Nb6PtAl in Pm-3, Ga_{Al} defect, 1-in-4 replacement / PET-MAD-S 1.6 (machine-learned potential) / energy of substitution: 0.00 eV
TiCoSi in P31m, W substituting for Si (next to 6 Co and 3 Ti), 1 in 9 / PET-OMAD-S (machine-learned potential) / energy of substitution: 3.13 eV
Ta2MoSi2 in P4/mbm, (100) surface plane, t_film = 9.8 Å / N12 (remark: doubtful: it includes the strain energy of another functional's geometry) / E_surf: 2.88 J/m^2
Zr2RhPt3Si4 in P-4m2, W_{Zr} defect, 1-in-8 replacement / r2SCAN meta-GGA / density of states within about 0.4 eV of the Fermi energy: 0.304 states/eV per atom